Ge2 Nb1 Si2 W1 (#12), (100) surface plane, 8.1 Å thick layer by DFT-r2SCAN → mean nearest-neighbour (NN) spacing 2.577 Å, slab thickness between the outermost nuclei 6.768 Å, minimum interatomic distance 2.506 Å
silicon disulfide (#137), 2D sheet, thickness of 2 layers by r2SCAN+D3(BJ) → mean nearest-neighbour (NN) spacing 2.145 Å, vertical distance between the top and bottom atoms 8.222 Å, average interlayer spacing 5.546 Å
ScVGe2 (Pmn21), (100) surface, 3.7 Å film by DFT-PBE → mean nearest-neighbour (NN) spacing 2.585 Å, slab thickness between the outermost nuclei 2.446 Å, minimum interatomic distance 2.506 Å
Al2 Si2 Sr1 (#164), (112̄0) surface plane, 10.4 Å thick layer by DFT-PBEsol → mean nearest-neighbour (NN) spacing 2.608 Å, slab thickness between the outermost nuclei 8.648 Å, minimum interatomic distance 2.438 Å